First-principles data

With DFT-PBEsol, we obtain for a neutral Ti vacancy (14-fold site) in Ti6NiAl2 (P-62m) (27-atom cell, from the pure elements) a formation energy of 2.89 eV.
With DFT-PBEsol, we obtain for a neutral Y self-interstitial (Y$_\text{i}$) in YGaAl$_2$ (P4/mmm) (32-atom supercell, elemental reference states) a formation energy of 1.07 eV.
Calculations on a neutral vacant Pd site (VPd) in SrPdF$_6$ (R$\bar{3}$) (32-atom supercell, elemental reference states) with DFT-PBEsol yield a formation energy of 10.50 eV.
With DFT-PBEsol, we obtain for a neutral vacant Bi site (VBi) (site 1 of 2) in LaBi$_2$AlO$_6$ (R3) (30-atom supercell, elemental reference states) a formation energy of 4.63 eV.
Calculations on a neutral vacant S site (VS) (site 3 of 3) in ordered Hg$_{0.25}$Zn$_{0.75}$S$_{0.75}$Te$_{0.25}$ (R3m) (32-atom supercell, elemental reference states) with PET-OMat-S (machine-learned potential) yield a formation energy of 3.61 eV.
Calculations on a neutral H interstitial (H$_\text{i}$) in B1 lanthanum antimonide (32-atom supercell, Sb-rich conditions) with DFT-HSE06 (remark: doubtful: it includes the strain energy of another functional's geometry) yield a formation energy of 0.99 eV.
With r²SCAN+rVV10, we obtain for a neutral vacant vanadium site (Va$_\text{V}$) in NiSe$_2$V$_2$O$_{10}$ (P$\bar{1}$) (30-atom supercell, elemental reference states) a formation energy of 13.70 eV.
With DFT-HSE06, we obtain for a neutral Ga vacancy (site 2 of 6) in InGa6AlP8 (P1) (32-atom cell, from the pure elements) (remark: doubtful: it includes the strain energy of another functional's geometry) a formation energy of 3.29 eV.
Calculations on a neutral H interstitial in HfZr3N2 (Cmmm) (24-atom cell, from the pure elements) with BEEF-vdW (remark: doubtful: it includes the strain energy of another functional's geometry) yield a formation energy of -0.42 eV.
Calculations on a neutral vacant Ge site (VGe) (site 2 of 4) in Sn$_3$Ge$_2$Si$_2$ (P1) (28-atom supercell, elemental reference states) with DFT-PBEsol (remark: doubtful: a label or description may not fit the structure that was computed) yield a formation energy of 1.02 eV.
With MS0, we obtain for a neutral Fe-on-Ti antisite defect (FeTi) in Ti$_2$FeIr (P4/mmm) (32-atom supercell, elemental reference states) (remark: doubtful: it includes the strain energy of another functional's geometry) a formation energy of 0.89 eV.
With WC, we obtain for a neutral As self-interstitial (As$_\text{i}$) in GaAl$_5$As$_6$ (P2) (24-atom supercell, elemental reference states) (remark: doubtful: it includes the strain energy of another functional's geometry) a formation energy of 3.62 eV.